Calculations on Ag at the Hg position in ordered Hg<sub>0.25</sub>Zn<sub>0.75</sub>S (P-43m) (1 in 4) with SevenNet-l3i5 (machine-learned potential) yield a ΔE<sub>sub</sub> of 0.31 eV. Calculations on Zr at the Bi position in yttrium thallium bismuth sulfide YTl<sub>2</sub>BiS<sub>4</sub> (P2/m) (1 in 4) with DFT-LDA yield a ΔE<sub>sub</sub> of -3.18 eV. With MACE-MPA-0 (machine-learned potential), we obtain for In at the Si position in Ti<sub>5</sub>Ge<sub>2</sub>Si (Fmmm) (1 in 4) a ΔE<sub>sub</sub> of 1.64 eV. With r²SCAN+rVV10, we obtain for P at the Ge position in chalcopyrite magnesium germanium arsenide (1 in 8) a ΔE<sub>sub</sub> of 1.39 eV. With HSE, we obtain for As substituting for O (site 4 of 5) in Sr2Ta2O7 (Cmcm) (1 in 28) a ΔE<sub>sub</sub> of 6.53 eV. With r²SCAN, we obtain for vanadium at the Ti position in half-Heusler TiPtGe (F-43m) (1 in 8) (remark: doubtful: the run may have ended in a false, metastable or unconverged electronic or spin state) a ΔE<sub>sub</sub> of 1.72 eV. Calculations on Rh at the Ni position in D019 Ni<sub>3</sub>Sn (1 in 18) with GGA-PBEsol yield a ΔE<sub>sub</sub> of 0.01 eV. Calculations on Pb at the Zr position in ordered Hf<sub>0.5</sub>Zr<sub>0.25</sub>Ti<sub>0.25</sub>N (P4/mmm) (1 in 4) with HSE yield a ΔE<sub>sub</sub> of 8.39 eV. With HSE, we obtain for S at the C position in TiNb<sub>3</sub>CN<sub>3</sub> (Pm-3m) (1 in 4) (remark: doubtful: it includes the strain energy of another functional's geometry) a ΔE<sub>sub</sub> of 1.27 eV. Calculations on As at the Te position (3-fold site) in rhombohedral bismuth telluride (1 in 21) with MS-B86bl (remark: doubtful: it includes the strain energy of another functional's geometry) yield a ΔE<sub>sub</sub> of 1.15 eV. With DFT-LDA, we obtain for Pb at the Bi position (site 1 of 2) in calcium bismuth sulfide Ca<sub>8</sub>Bi<sub>5</sub>S (I-4) (1 in 10) a ΔE<sub>sub</sub> of 1.17 eV. With vdW-DF2, we obtain for Hg at the Al position in zirconium aluminum antimonide Zr<sub>5</sub>AlSb<sub>3</sub> (P6<sub>3</sub>/mcm) (1 in 4) (remark: doubtful: it includes the strain energy of another functional's geometry) a ΔE<sub>sub</sub> of 1.30 eV. Calculations on Cr substituting for Si in Zr2Si (I4/mcm) (1 in 8) with PET-OMat-S (machine-learned potential) yield a ΔE<sub>sub</sub> of 3.15 eV. Calculations on As at the Se position (next to 3 Zr) in ZrSn<sub>3</sub>S<sub>6</sub>Se<sub>2</sub> (P3m1) (1 in 6) with DFT-LDA (remark: doubtful: it includes the strain energy of another functional's geometry) yield a ΔE<sub>sub</sub> of 2.07 eV. With r²SCAN+rVV10, we obtain for Ga at the Al position in τ-manganese aluminum (1 in 16) (remark: doubtful: it includes the strain energy of another functional's geometry) a ΔE<sub>sub</sub> of 0.17 eV. Calculations on Cl at the O position (site 2 of 5) in ordered Mg<sub>0.2</sub>Zn<sub>0.8</sub>O (R3m) (1 in 20) with GGA-PBEsol (remark: doubtful) yield a ΔE<sub>sub</sub> of 2.27 eV. With DFT-LDA, we obtain for S at the P position in In<sub>3</sub>P<sub>2</sub>O<sub>8</sub> (I-43d) (1 in 8) (remark: doubtful: it includes the strain energy of another functional's geometry) a ΔE<sub>sub</sub> of 5.37 eV. With GGA-PBEsol, we obtain for Nb at the Ta position in TaW<sub>7</sub> intermetallic (P4/mmm) (1 in 4) a ΔE<sub>sub</sub> of 0.12 eV. With GGA-PBEsol, we obtain for Nb at the Ti position (next to 8 Rh and 4 Ti) in Ti<sub>3</sub>IrRh<sub>2</sub> intermetallic (P4/mmm) (1 in 12) a ΔE<sub>sub</sub> of 0.77 eV. Calculations on Nb at the vanadium position in TiVMo<sub>6</sub> intermetallic (P4/mmm) (1 in 4) with HSE (remark: doubtful: it includes the strain energy of another functional's geometry) yield a ΔE<sub>sub</sub> of 0.14 eV. With rMS-RPBEl, we obtain for Sn at the Ti position in barium scandium titanium oxide Ba<sub>3</sub>ScTi<sub>2</sub>O<sub>9</sub> (P-3m1) (1 in 4) (remark: doubtful: it includes the strain energy of another functional's geometry) a ΔE<sub>sub</sub> of 4.60 eV. With rMS-RPBEl, we obtain for Pb at the Cu position in stannite Cu<sub>2</sub>ZnGeTe<sub>4</sub> (1 in 8) (remark: doubtful: it includes the strain energy of another functional's geometry) a ΔE<sub>sub</sub> of 1.09 eV. With HSE, we obtain for Cu at the In position in indium sulfide (R-3c) (1 in 12) a ΔE<sub>sub</sub> of 2.89 eV. Calculations on Li at the Sn position (next to 3 S and 3 Te) in ordered Pb<sub>2</sub>SnS<sub>1.5</sub>Te<sub>1.5</sub> (P3m1) (1 in 6) with AM05 (remark: doubtful: it includes the strain energy of another functional's geometry) yield a ΔE<sub>sub</sub> of -0.90 eV.